Computed values

formula	symmetry	case	theory	result
MnAl2Te4 (manganese aluminum telluride)	I-42m	-	HSE06	theoretical largest spacing between adjacent energy levels near the Fermi level 1.946 eV; theoretical occupied-unoccupied gap 1.946 eV; highest spin moment of any atom 4.449 μ_B
Ga7P4As3	R3	gallium-site indium (site 1 of 3), on 1 of 14 sublattice sites	HSE06@PBE	theoretical largest spacing between adjacent energy levels near the Fermi level 1.934 eV; theoretical occupied-unoccupied gap 1.934 eV